{"formula": "amorphous Ga2O3", "case": "Ga atom (with a share of the trapped electrons; neighbours O at 1.87, 1.87 and 1.88 Å; nearest metal Ga at 2.38 Å; 4.71 Å from the defect) at interstitial H (charge -1; as a hydroxyl; nearest metals Ga at 2.4 Å, Ga at 2.4 Å, Ga at 2.8 Å, Ga at 3.0 Å and Ga at 3.3 Å)", "xc": "r²SCAN", "remark": "such values missed their lab check; a learned potential made the glass; metals trap two of the electrons, and in HSE06 such forms are almost never as stable as charge +1; includes a lasting rearrangement of the glass", "C_Q (e²qQ/h) of ⁷¹Ga [MHz]": -23.1, "electric field gradient asymmetry parameter": 0.47}
{"formula": "InGaZnO4 in the amorphous phase", "case": "Ga atom (bonded to 5 O; to 4 O without the defect; 2.45 Å from the defect) at interstitial H (charge -1; as a hydroxyl; nearest metals Ga at 2.4 Å, Ga at 2.4 Å, Zn at 2.6 Å, Zn at 3.1 Å and Zn at 3.1 Å)", "xc": "HSE06 on r2SCAN geometries", "remark": "such values missed their lab check; a learned potential made the glass; metals trap two of the electrons, and in HSE06 such forms are almost never as stable as charge +1; includes a lasting rearrangement of the glass", "C_Q (e²qQ/h) of ⁷¹Ga [MHz]": 21.6}
{"formula": "amorphous phase of In-Ga-Zn-O with 1:3:2 cation stoichiometry", "case": "Ga atom (bonded to 4 O; 2.38 Å from the defect) at interstitial H (charge -1; as a hydroxyl; nearest metals Ga at 2.4 Å, Ga at 2.4 Å, In at 2.6 Å, In at 2.6 Å and Ga at 3.0 Å)", "xc": "r²SCAN", "remark": "such values missed their lab check; a learned potential made the glass; it may ionize in a larger cell; metals trap two of the electrons, and in HSE06 such forms are almost never as stable as charge +1", "C_Q (e²qQ/h) of ⁷¹Ga [MHz]": -15.5, "electric field gradient asymmetry parameter": 0.76}
{"formula": "amorphous phase of In-Ga-Zn-O with 3:1:2 cation stoichiometry", "case": "Ga atom (bonded to 5 O at 1.87 to 1.97 Å), defect-free, quenched sample 6", "xc": "LAK on r2SCAN geometries", "remark": "such values missed their lab check; a learned potential made the glass", "C_Q (e²qQ/h) of ⁷¹Ga [MHz]": 5.4}